First-principles data

yttrium dialuminide (No. 227)
functional: PBEsol
near-Fermi-level density of states (DOS, window half-width ≈ 0.2 eV): 0.646 states/eV per atom

NbS2Se2Ta, 2D sheet, -0.8% biaxial strain in its plane
functional: r2SCAN
near-Fermi-level density of states (DOS, window half-width ≈ 0.2 eV): 0.479 states/eV per atom

caesium-I, +3% biaxial strain in the (111) plane, other dimensions held
functional: PBEsol
near-Fermi-level density of states (DOS, window half-width ≈ 0.2 eV): 1.263 states/eV per atom
average band velocity magnitude at E_F: 5.492 10⁵ m/s
strain-induced change in total energy: 1.937 meV atom⁻¹
⟨σ_∥⟩ (tension positive): 0.122 GPa

SSeTi (No. 156)
functional: LDA
near-Fermi-level density of states (DOS, window half-width ≈ 0.2 eV): 0.275 states/eV per atom
average band velocity magnitude at E_F: 3.700 10⁵ m/s

I2SSi (No. 12)
functional: rVV10
near-Fermi-level density of states (DOS, window half-width ≈ 0.2 eV): 0.460 states/eV per atom

NbSe2SnTe2 (No. 10), on the lattice of NbPtSe2Te2
functional: PBE
near-Fermi-level density of states (DOS, window half-width ≈ 0.2 eV): 0.407 states/eV per atom

BNb4PTe2 (No. 164)
functional: LDA
near-Fermi-level density of states (DOS, window half-width ≈ 0.2 eV): 0.576 states/eV per atom

HfN3TiZr (No. 156), +1% biaxial strain in the (0001) plane, other dimensions held
functional: vdW-DF-C09
near-Fermi-level density of states (DOS, window half-width ≈ 0.2 eV): 0.341 states/eV per atom